{"compound": "isolated As⁰–La⁰ atom pair", "system": "lowest-energy electronic solution found, head-on encounter, energy as E_CM", "method": "scalar-relativistic PBE0", "remark": "not checked against measurements", "closest-approach distance at 1000 eV [angstrom]": 0.675, "closest-approach distance at 3000 eV [angstrom]": 0.4761}
{"compound": "an isolated pair of neutral Al and Se atoms", "system": "lowest electronic state found, head-on collision, by centre-of-mass energy", "method": "scalar-relativistic LDA", "remark": "not checked against measurements", "closest-approach distance at 3000 eV [angstrom]": 0.3168}
{"compound": "isolated Si⁰–As⁰ atom pair", "system": "lowest-energy electronic solution found, head-on encounter, energy as E_CM", "method": "scalar-relativistic Hartree-Fock", "remark": "not checked against measurements", "closest-approach distance at 1 eV [angstrom]": 1.778, "closest-approach distance at 3 eV [angstrom]": 1.666, "closest-approach distance at 10 eV [angstrom]": 1.474, "closest-approach distance at 30 eV [angstrom]": 1.238, "closest-approach distance at 100 eV [angstrom]": 0.937, "closest-approach distance at 300 eV [angstrom]": 0.704}
{"compound": "an isolated pair of neutral Nb and Cd atoms", "system": "lowest electronic state found, head-on collision, by centre-of-mass energy", "method": "scalar-relativistic r2SCAN", "remark": "not checked against measurements", "closest-approach distance at 1 eV [angstrom]": 2.243, "closest-approach distance at 3 eV [angstrom]": 2.047, "closest-approach distance at 10 eV [angstrom]": 1.768, "closest-approach distance at 30 eV [angstrom]": 1.487, "closest-approach distance at 100 eV [angstrom]": 1.182, "closest-approach distance at 300 eV [angstrom]": 0.929}
{"compound": "isolated Ni⁰–Cs⁰ atom pair", "system": "lowest-energy electronic solution found, head-on encounter, energy as E_CM", "method": "scalar-relativistic PBE0", "remark": "not checked against measurements", "closest-approach distance at 1 eV [angstrom]": 1.916, "closest-approach distance at 3 eV [angstrom]": 1.772, "closest-approach distance at 10 eV [angstrom]": 1.566, "closest-approach distance at 30 eV [angstrom]": 1.345, "closest-approach distance at 100 eV [angstrom]": 1.089, "closest-approach distance at 300 eV [angstrom]": 0.868}
{"compound": "an isolated pair of neutral Be and Ag atoms", "system": "lowest electronic state found, head-on collision, by centre-of-mass energy", "method": "scalar-relativistic CCSD(T)", "remark": "not checked against measurements", "closest-approach distance at 1000 eV [angstrom]": 0.3603, "closest-approach distance at 3000 eV [angstrom]": 0.2233}
{"compound": "isolated La⁰–Bi⁰ atom pair", "system": "lowest-energy electronic solution found, head-on encounter, energy as E_CM", "method": "scalar-relativistic CCSD(T)", "remark": "not checked against measurements", "closest-approach distance at 300 eV [angstrom]": 1.069, "closest-approach distance at 1000 eV [angstrom]": 0.797, "closest-approach distance at 3000 eV [angstrom]": 0.585}
{"compound": "an isolated pair of neutral F and Sn atoms", "system": "lowest electronic state found, head-on collision, by centre-of-mass energy", "method": "scalar-relativistic MP2", "remark": "not checked against measurements", "closest-approach distance at 1000 eV [angstrom]": 0.4833, "closest-approach distance at 3000 eV [angstrom]": 0.315}